PBE+D3(BJ) run on LiSe2NbO7 (space group Cmcm) finished: mean atomic volume = 13.4 Å^3/atom
LDA (VWN) run on HgZnTe2 (space group P-4m2), fixed CdZnTe2 cell finished: calculated VBM–CBM gap = 0.00 eV
MACE-MPA-0 (machine-learned potential) run on Pt4PdNi3Si8 (space group Pm), -1.6% biaxial strain in the (001) plane finished: total energy per atom referenced to zero strain = 5.410 meV/atom, direction-averaged in-plane stress σ_ip (positive for tension) = -3.919 GPa
DFT (LDA) run on HfSSe (space group P3m1) finished: calculated lowest direct band-gap energy E_dir = 1.427 eV
DFT-PBE run on Mg2PbZnTe4 (space group R3m) finished: calculated VBM–CBM gap = 1.25 eV
PET-OMat-S+D3(BJ) (machine-learned potential) run on PSe (space group P-3m1) finished: mean atomic volume = 19.5 Å^3/atom
PET-OMat-S (machine-learned potential) run on IrNi3Ge2Si2 (space group Pm) finished: heat of formation = -0.42 eV/atom
DFT-PBE run on Ca2BiTaO6 (space group I4/m), on the lattice of Pb2BiTaO6 finished: harmonic mean of the directional hole effective masses = 0.498 m0
DFT-PBEsol run on Ba2PdWO6 (space group Fm-3m), fixed Ba2NiWO6 cell finished: density of states within about 0.2 eV of the Fermi energy = 0.288 states/eV per atom
DFT-PBEsol run on trirutile Ta2VO6, FM finished: net magnetization = 0.32 Bohr magnetons per atom
MACE-MPA-0 (machine-learned potential) run on ScInAl2O6 (space group R3) finished: mean atomic volume = 10.6 Å^3/atom
DFT-PBEsol run on HfZr3O8 (space group Pm), -2.4% (001) biaxial strain finished: harmonic mean of the directional hole effective masses = 1.874 m0, total energy per atom referenced to zero strain = 12.70 meV/atom, direction-averaged in-plane stress σ_ip (positive for tension) = -7.393 GPa